Formula; Symmetry; System; expt.; Functional; Result
alpha-PbO2-type SnO₂; -; -3% equibiaxial strain in (100); unstrained SnO2 (rutile, P42/mnm): electron mass = 0.24 m_e; DFT-r2SCAN; m_e* 0.22 m_e
V₃NiN; Pm3̄m, no. 221; -; -; DFT-PBEsol; average volume per atom 11 A^3/atom
CrO; P4₂/mmc, no. 131; -1.6% equibiaxial strain in (001); -; WC; magnetization M 0.0 Bohr magnetons per atom
Li₃Sn; Fm3̄m, no. 225; -; -; PET-MAD-S 1.6 (machine-learned potential); average volume per atom 18 A^3/atom